At the HSE06 (partly with r²SCAN force constants) + T-matrix and Boltzmann transport level, Pb on Si's site in diamond cubic Si in Fd-3m (neutral, 1e20 defects/cm³) (remark: the same calculation in r2SCAN missed its lab check) shows a lattice thermal conductivity κ_L at 300 K in the mass-only approximation for defect scattering of 59.9 W/m-K and a lattice thermal conductivity at 300 K with defect scattering from force-constant changes only of 142 W/m-K. At the scalar-relativistic CCSD(T) level, the isolated neutral N–Hf diatomic system (lowest electronic state found, head-on collision, vs. center-of-mass energy) (remark: not checked against measurements) shows a closest-approach distance at 300 eV of 0.655 Å, a closest-approach distance at 1000 eV of 0.4552 Å and a closest-approach distance at 3000 eV of 0.3066 Å.